Simulation summary

[r2SCAN] low-density a-InGaZnO4 (ρ = 4.75 g/cm³), In atom (bonded to 5 O; 3.77 Å from the defect) at an O vacancy (charge +2; the missing O was bonded to 1 In, 1 Ga and 1 Zn; nearest metals In at 2.4 Å, Zn at 2.5 Å, Ga at 3.0 Å, Ga at 3.4 Å and Zn at 3.8 Å) (remark: not checked against measurements; a learned potential made the glass; includes a lasting rearrangement of the glass; without the cell's charged background, about 0.2 eV higher per unit of positive charge; with the core hole its sign may differ): initial-state In 1s binding-energy shift (relative to its element's mean in the defect-free film) = 0.11 eV, initial-state In 1s binding-energy shift (relative to the same atom without the defect) = -0.09 eV